1. trigonal GdLaO2Te (P3m1): MACE-MPA-0 (machine-learned potential) (remark: without LO-TO splitting) top optical phonon 372 cm⁻¹
2. Mn3Si (Fm-3m): SevenNet-l3i5 (machine-learned potential) (remark: without LO-TO splitting) top optical phonon 338 cm⁻¹
3. cubic In3SrLiP4 (P-43m): DFT (PBEsol) (remark: without LO-TO splitting) top optical phonon 403 cm⁻¹
4. Sr2FeMnO6 (Fm-3m): PET-OMat-S (machine-learned potential) (remark: without LO-TO splitting) top optical phonon 613 cm⁻¹